First-principles data

formula & symmetry & method & calculated band gap [eV] & expt. \\
\hline
Bi$_3$In$_5$O$_{12}$ & Ia$\bar{3}$d & HSE & 3.63 & - \\
NaBiO$_2$ & C2/c & HSE & 2.19 & - \\
SnTe & Pnma & HSE06 with spin-orbit coupling & 0.37 & SnTe (NaCl type, Fm-3m): band gap = 0.18 eV (at L) \\
defect chalcopyrite CdGa$_2$S$_4$ & I$\bar{4}$ & DD-r2SCANH with spin-orbit coupling & 3.85 & band gap = 3.44 eV (298 K, direct; nature of gap disputed, absorption) \\